r²SCAN gives Ag2CeK2S4 in C2/m a shortest distance from Ce to its first shell of neighbours of 2.763 Å and a longest distance from Ce to its first shell of neighbours of 2.789 Å.